near-interface V_N, SiO₂ on the polar faces of Al₀.₂₅Ga₀.₇₅N, 5.8 Å into the Al₀.₂₅Ga₀.₇₅N from interface 2 (N-face (000-1) Al₀.₂₅Ga₀.₇₅N against SiO₂), site bonded to 2 Al + 2 Ga by HISS (remark: one site in one model; a metastable level in HSE06; includes a wider rearrangement of the stack; not converged with the cell's size; an unsure charge correction; the same calculation in HSE06 missed its lab check) => energy of the +3/+2 transition level relative to the valence-band edge of Al₀.₂₅Ga₀.₇₅N 1.31 eV
nitrogen vacancy near the interface of (0001)-oriented Al₀.₂₅Ga₀.₇₅N with Al₂O₃, 0.9 Å into the Al₀.₂₅Ga₀.₇₅N from interface 2 (N-face (000-1) Al₀.₂₅Ga₀.₇₅N against Al₂O₃), site bonded to 1 Al + 3 Ga by HSE06 (remark: one site in one model; a metastable level; this method missed its lab check) => energy of the +2/+1 transition level relative to the valence-band edge of Al₀.₂₅Ga₀.₇₅N 1.00 eV, distance below the Al₀.₂₅Ga₀.₇₅N CBM of the Fermi level at which charge states +2 and +1 have equal formation energy 2.72 eV, (+2/+1) charge transition level above the VBM of amorphous Al₂O₃ 2.03 eV, conduction band minimum of amorphous Al₂O₃ minus the (+2/+1) charge transition level 3.41 eV
Ga at the Si site near the Si₃N₄-on-Al₀.₂₅Ga₀.₇₅N polar-face interfaces, 2.8 Å into the amorphous Si3N4 from interface 2, the N face, (000-1), of Al0.25Ga0.75N against Si3N4, at a site bonded to 4 N by r2SCAN (remark: one site in one model; one charge is only metastable; the glass itself may hold the carrier; not converged with the cell's size; the same calculation in HSE06 missed its lab check) => energy of the -2/-3 transition level relative to the valence-band edge of Al₀.₂₅Ga₀.₇₅N 3.60 eV